DFT results

* ordered Cs1.5Rb0.5AuH3 (space group P-3m1): r²SCAN+SOC valence-band spin-splitting energy 0.00 meV, linear spin-splitting coefficient for holes 0.00 eV Å, conduction band spin-splitting energy 0.00 meV, conduction-band spin-splitting coefficient α 0.00 eV Å
* Fr2RbGaF6 (space group Fm-3m): r²SCAN+SOC valence-band spin-splitting energy 0.00 meV, linear spin-splitting coefficient for holes 0.00 eV Å, conduction band spin-splitting energy 0.00 meV, conduction-band spin-splitting coefficient α 0.00 eV Å